{"compound": "CdI2-type PdTe2", "system": "dilute V solute", "method": "r²SCAN+rVV10", "remark": "it replaces Pd; with a chemical potential of -1.05 eV for the replaced atom", "solution energy relative to the elemental solute [eV]": -1.02}
{"compound": "tetragonal WSi2", "space_group": "I4/mmm", "system": "dilute Co solute", "method": "r²SCAN", "remark": "it replaces W; with a chemical potential of -0.94 eV for the replaced atom", "solution energy relative to the elemental solute [eV]": 0.76}
{"compound": "trigonal Cr6CN2", "space_group": "P-31m, trigonal", "system": "dilute O_N", "method": "r²SCAN", "remark": "with a chemical potential of -1.72 eV for the replaced atom", "solution energy relative to the elemental solute [eV]": -2.91}
{"compound": "monoclinic Ga2Ti7O6", "space_group": "C2/m, monoclinic", "system": "dilute Si solute", "method": "r²SCAN", "remark": "it replaces Ga; with a chemical potential of -0.45 eV for the replaced atom", "solution energy relative to the elemental solute [eV]": -0.85}
{"compound": "Ti2GaC MAX phase", "space_group": "P63/mmc", "system": "dilute P solute", "method": "r²SCAN", "remark": "it replaces Ga; with a chemical potential of -0.89 eV for the replaced atom", "solution energy relative to the elemental solute [eV]": -1.74}
{"compound": "L12 YTl3", "system": "dilute Sn solute", "method": "r²SCAN", "remark": "it replaces Tl; with a chemical potential of -0.07 eV for the replaced atom", "solution energy relative to the elemental solute [eV]": -0.31}
{"compound": "Cu3Au-type NiPt3", "system": "dilute Pd solute", "method": "r²SCAN", "remark": "it replaces Ni; with a chemical potential of -0.31 eV for the replaced atom", "solution energy relative to the elemental solute [eV]": -0.07}
{"compound": "orthorhombic NiBi", "space_group": "Cmcm, orthorhombic", "system": "dilute Al solute", "method": "r²SCAN", "remark": "it replaces Bi; with a chemical potential of 0.0 eV for the replaced atom", "solution energy relative to the elemental solute [eV]": -0.41}